(001) face of monoclinic HfO₂, reconstructed while bare and then modified by replacing O with 2 Cl at 5.7 per nm², recoil ejection of HfCl4 from the surface, outward-normal kick to the whole HfCl₄ group incl. shared ligands, 1 Hf-O and 2 Cl-Hf bonds to the surface, Hf 1.98 Å below the highest atom, 1.06 nm² cell, 0 K, one trajectory, 3.703 eV recoil / r2SCAN molecular dynamics (remark: may be off, as the trajectory didn't conserve energy well) / force pulling the HfCl4 back (at 497.03 fs): 0.06 eV/Å / force pulling the HfCl4 back (at 590.02 fs): 0.04 eV/Å